- orthorhombic Ba1 N8 O1 Si6 (Imm2), (110)-oriented surface, top layer half a layer of Ba, then N, from the bulk band edges: r²SCAN electron affinity 0.15 eV
- M-TbTaO₄, hydrogen interstitial (Hᵢ): DD-RSH-CAM (remark: 4f levels left out) transition level above valence band (+1/-1) 4.97 eV, transition level below conduction band (+1/-1) 2.01 eV
- PtSnSe (Pca21), F on Se's site: HSE (remark: further charges may be stable) transition level above valence band (+1/0) 0.64 eV, transition level below conduction band (+1/0) 0.00 eV
- monoclinic As1 La3 O3 (C2/m), (100)-oriented surface, top layer O, then La, from the bulk band edges: r²SCAN ionization potential 2.73 eV